DFT results

| formula | space group | system | theory | remark | electron affinity χ [eV] |
|---|---|---|---|---|---|
| monoclinic Al2GaIn2P5 | Cm | (010) face, 4.0 Å film | DFT-PBEsol | - | 3.78 |
| monoclinic ordered Hf0.5Zr0.5Se2 | P2/c | 2D form, 1 layer | r2SCAN+D3(BJ) | - | 5.04 |
| Cu2SnS3 | Cc | (010) surface, 17.4 Å film | PBE+D3(BJ) | - | 4.89 |
| NaBiF4 | R-3m | (11-20) surface, 8.0 Å film | DFT (LDA) | - | 2.26 |
| CuPt-ordered Ga0.5Al0.5As | - | (11-20) face, 16.1 Å film | HSE06@PBE | - | 3.94 |
| ZnSeO4 | P2/c | (001) surface, 9.6 Å film | HSE06@PBE | doubtful: the cells may differ in a second way, such as a distortion that only some of them made, so their differences needn't come from the stated change | 4.92 |
| rhombohedral ordered Ga0.8Al0.2Sb | R3m | (11-20) face, 8.8 Å film | PBEsol+D3 | - | 3.86 |
| tetragonal Ca3CdO4 | P4/mmm | (110) face, 7.1 Å film | DFT (r2SCAN) | - | 1.91 |
| orthorhombic GeSc2Se2Te2 | Imm2 | (100) face, 5.6 Å film | DFT-PBEsol | - | 4.18 |
| trigonal CuInSSe | P3m1 | (11-20) face, 6.0 Å film | DFT-PBE | - | 4.47 |
| Bi6S5Se3Te | - | 2D form | r2SCAN+D3(BJ) | doubtful | 5.03 |
| trigonal Al3N4Y | P3m1 | (11-20) face, 4.9 Å film | DFT-PBE | - | 2.72 |